With r2SCAN+U, we obtain for YVO3 in C2/c an upper limit of the phonon spectrum of 713 cm-1, a highest Γ-point LO phonon wavenumber of 712 cm-1, an average phonon frequency of 348 cm-1, a first-moment Debye temperature of 667 K, a maximum phonon gap width Δω_max of 22 cm-1 and an E_ZPE of 64.6 meV atom⁻¹.
Calculations on Ta3W in Immm with DFT-r2SCAN yield an upper limit of the phonon spectrum of 189 cm-1, an average phonon frequency of 137 cm-1, a first-moment Debye temperature of 264 K, a maximum phonon gap width Δω_max of 0 cm-1, an E_ZPE of 25.6 meV atom⁻¹ and a specific heat at constant volume at 298 K of 0.132 J/g·K.
Calculations on Na5NpO6 in C2/m with DFT-r2SCAN yield an upper limit of the phonon spectrum of 692 cm-1, an average phonon frequency of 290 cm-1, a first-moment Debye temperature of 557 K, a maximum phonon gap width Δω_max of 0 cm-1, an E_ZPE of 54.0 meV atom⁻¹ and a specific heat at constant volume at 298 K of 0.557 J/g·K.
Calculations on triclinic CuWO4 in P-1 with DFT-r2SCAN yield an upper limit of the phonon spectrum of 938 cm-1, a highest Γ-point LO phonon wavenumber of 938 cm-1, an average phonon frequency of 384 cm-1, a first-moment Debye temperature of 736 K, a maximum phonon gap width Δω_max of 27 cm-1 and an E_ZPE of 71.3 meV atom⁻¹.
Calculations on Ba2ZnPN in P2_1/m with r2SCAN+rVV10 yield an upper limit of the phonon spectrum of 595 cm-1, a highest Γ-point LO phonon wavenumber of 595 cm-1, an average phonon frequency of 179 cm-1, a first-moment Debye temperature of 344 K, a maximum phonon gap width Δω_max of 170 cm-1 and an E_ZPE of 33.4 meV atom⁻¹.
Calculations on SrAg2SiSe3S in P1 with r2SCAN+rVV10 yield an upper limit of the phonon spectrum of 519 cm-1, a highest Γ-point LO phonon wavenumber of 519 cm-1, an average phonon frequency of 158 cm-1, a first-moment Debye temperature of 303 K, a maximum phonon gap width Δω_max of 127 cm-1 and an E_ZPE of 29.4 meV atom⁻¹.
With r2SCAN+U, we obtain for Co3V2O8 in Cmc21 an upper limit of the phonon spectrum of 918 cm-1, a highest Γ-point LO phonon wavenumber of 911 cm-1, an average phonon frequency of 379 cm-1, a first-moment Debye temperature of 727 K, a maximum phonon gap width Δω_max of 163 cm-1 and an E_ZPE of 70.4 meV atom⁻¹.
With DFT-r2SCAN, we obtain for Ag2Nb4O11 in Cc an upper limit of the phonon spectrum of 885 cm-1, a highest Γ-point LO phonon wavenumber of 885 cm-1, an average phonon frequency of 337 cm-1, a first-moment Debye temperature of 646 K, a maximum phonon gap width Δω_max of 35 cm-1 and an E_ZPE of 62.6 meV atom⁻¹.